An In atom (neighbours O at 2.10, 2.11, 2.20 and 2.21 Å; H at 1.82 Å; nearest metal In at 3.24 Å; 1.82 Å from the defect) at an O vacancy with one H 3.9 Å away (charge +1; as H on metal; the missing O was bonded to 1 In and 3 Zn; the metals nearest to the vacant site are Zn at 2.0 Å, Zn at 2.1 Å, Zn at 2.4 Å, In at 2.5 Å and In at 3.0 Å) in a-InGaZnO (In:Ga:Zn = 3:1:1) was studied in HSE06 on r2SCAN geometries (remark: such values missed their lab check, which had only other elements; a learned potential made the glass), where its ¹¹⁵In quadrupolar coupling constant C_Q equals -124 MHz and its EFG asymmetry parameter η equals 0.67.

An In atom (bonded to 5 O; 3.47 Å from the defect) at an O vacancy (charge 0; the missing O was bonded to 3 In and 1 Zn; nearest metals In at 2.0 Å, In at 2.2 Å, In at 2.5 Å, Zn at 3.3 Å and In at 3.5 Å) in amorphous In-Zn oxide (In:Zn = 5:1) was studied in HSE06 on r2SCAN geometries (remark: such values missed their lab check, which had only other elements; a learned potential made the glass; it may ionize in a larger cell), where its ¹¹⁵In quadrupolar coupling constant C_Q equals 294 MHz.